Formula	Case	Theory	Remark	Shortest unit-cell edge [Å]	Intermediate lattice parameter [Å]	Largest of the lattice constants a, b and c [Å]	V/Z [Å^3]	Maximum atomic offset with respect to the ideal structure [Å]
(In, Ta) co-doped anatase TiO2 (1 In_Ti + 1 Ta_Ti in 16 f.u.)	lowest in energy of the configurations tested, no applied stress, space group Pm	r2SCAN+rVV10	not checked against measurements	3.790	3.800	9.684	34.87	0.20
Zn/F co-substituted anatase TiO2 with 1 Zn on the Ti sublattice and 2 F on the O sublattice per 16 f.u.	lowest-energy configuration found, relaxed to zero stress, space group P-4m2	r2SCAN+rVV10	not checked against measurements	3.788	3.788	9.533	34.20	0.25